DFT results

[r2SCAN] BeSSe5Zn5 (Pm), at 1.5 GPa: static dielectric constant = 8.9
[PBEsol] Ba2CdMgSe6Zn2 (C2/m), -1.6% biaxial strain in the (010) plane: static dielectric constant = 15.8
[PBEsol] BaLa2O4 (Fd-3m): static dielectric constant = 18.5
[PBEsol] Li3Te4V (P-43m) (remark: doubtful): static dielectric constant = 5.8